## α-Al2O3(0001), chlorinated, with terminal Cl and bridging OH coverages of 5.1 and 5.1 nm⁻², reaction O-H* + ZrCl4 → O-ZrCl3* + HCl (first ligand exchange), 1.37 nm² surface cell
rev-vdW-DF2//r2SCAN+rVV10 results
remark: r2SCAN+rVV10 missed its lab check on barriers; includes a rearrangement after desorption
overall kinetic barrier (largest E_later − E_earlier over all pairs of states, counting desorption): 1.91 eV

## hydroxylated wurtzite ZnO(0001) surface with a bridging OH density of 5.6 nm⁻², reaction O-H* + SiH(NMe2)3 → O-SiH(NMe2)2* + HNMe2 (first ligand exchange), surface cell area 1.08 nm²
HSE06-D3(BJ)//r2SCAN+rVV10 results
remark: r2SCAN+rVV10 missed its lab check on barriers; a higher saddle may lie on the way; a more strongly bound state lies off this path; the path ends above the lowest product, and the step's own rise may be far lower; the polar slab has an unscreened field
overall kinetic barrier for reaction and desorption (largest cumulative climb between any state and a later one): 1.24 eV